Simulation summary

compound & symmetry & system & functional & result \\
\hline
RuPt4NiSi4 & Amm2 & - & HSE06 & formation energy -0.69 eV per atom \\
monoclinic AsGaIn$_5$N$_5$ & Cm & +2% biaxial strain in the (001) plane & optPBE-vdW & density of states within about 0.4 eV of the Fermi energy 0.068 states/eV per atom \\